First-principles data

| crystal | symmetry | system | theory | remark | result |
|---|---|---|---|---|---|
| Au4Pt2Ca | I4/mmm | - | mBEEF | - | density of states within about 0.2 eV of the Fermi energy 0.402 states/eV per atom |
| Ga5NiMg | P4/mmm | - | r²SCAN | - | density of states within about 0.2 eV of the Fermi energy 0.341 states/eV per atom; isotropic shear modulus μ (Hill approximation) 13.29 GPa; modulus of elasticity (Hill average) 37.75 GPa; C11 136.2 GPa; C12 48.86 GPa; C13 58.29 GPa |
| C2N2Te | Cmce | - | rVV10 | - | calculated direct band gap 2.806 eV |
| sodium orthotantalate | I-42m | - | HSE06 | - | formation energy -2.33 eV atom⁻¹ |
| Pb2YFe3O8 | P4/mmm | - | GAM | - | magnetic moment 1.02 Bohr magnetons per atom |
| PtI2Br | C2/c | (001)-plane biaxial strain: -2% | HSE06 | - | longest I bond length in the first coordination shell 3.333 Å |
| Co3Ni2 | I4/mmm | - | PET-OMat-S (machine-learned potential) | without LO-TO splitting | highest phonon wavenumber at q = 0 (without LO–TO splitting) 270 cm-1 |
| Cu3SrBa2As3 | R32 | +0.5% strain applied along the [11-20] axis | PET-OMat-S (machine-learned potential) | - | atomic volume 24.8 Å³/atom |
| CuAsN2 | I-42d | - | PBEsol+D3 | without LO-TO splitting | highest phonon wavenumber at q = 0 (without LO–TO splitting) 679 cm-1 |
| SbSeCl | Cm | - | PET-OMAD-S+D3(BJ) (machine-learned potential) | - | atomic volume 25.9 Å³/atom |
| Ge3Bi2Te6 | R3m | at 0.5 GPa | rev-vdW-DF2 | doubtful: the average over energy may be far from the value at the Fermi level itself, and can even change the other way | density of states within about 0.4 eV of the Fermi energy 0.256 states/eV per atom |
| NdOI | P4/nmm | cell parameters taken from NdOAt | r2SCAN+D3(BJ) | doubtful: the cell isn't fully relaxed | magnetic moment 1.00 Bohr magnetons per atom |
| Hg3Cd2Te5 | R-3m | - | r²SCAN | doubtful: the k-mesh, or the interpolation on it, may be too coarse | density of states within about 0.2 eV of the Fermi energy 0.458 states/eV per atom |
| Sc2SeTe2 | R3m | (0001)-plane biaxial strain: +1.2% | rev-vdW-DF2 | - | atomic volume 27.9 Å³/atom |
| Fe3Mn13 | Amm2 | (100)-plane biaxial strain: -1.2% | PBEsol | doubtful | longest Mn bond length in the first coordination shell 2.536 Å; lattice strain perpendicular to the (100) planes 1.279 % |
| CS2 | P42/mnm | at 2 GPa | mBJ | - | me* 1.17 m0 |